α-Al2O3, pair made of Ga replacing Al and Ga replacing Al (Ga_Al–Ga_Al), charge -1, spin 1/2, about C1 symmetry, nucleus: O with 2 Al at 1.80 to 1.89 Å and 1 Ga at 1.86 Å, 2.29 Å from the atom with the most spin by DD-PBE0 on HSE06 geometries (remark: this charge is never the stable one) -> ¹⁷O Fermi contact term -71.2 MHz, A_dip(¹⁷O) (A∥ = A_iso + 2A_dip) -6.27 MHz, ¹⁷O quadrupolar coupling constant C_Q -3.26 MHz, ∫(ρ↑ − ρ↓) dV over the atom's Voronoi cell 0.046 electrons
monoclinic HfO2, pair made of Ba replacing Hf and a Cu interstitial (Ba_Hf–Cu_i), charge 0, spin 1/2, about C1 symmetry, nucleus: O with 1 Cu at 1.93 Å and 3 Hf at 2.13 to 2.21 Å, 1.93 Å from the atom with the most spin by DD-PBE0 on HSE06 geometries -> ¹⁷O Fermi contact term -33.8 MHz, A_dip(¹⁷O) (A∥ = A_iso + 2A_dip) -18.0 MHz, ¹⁷O quadrupolar coupling constant C_Q -3.15 MHz, ∫(ρ↑ − ρ↓) dV over the atom's Voronoi cell 0.099 electrons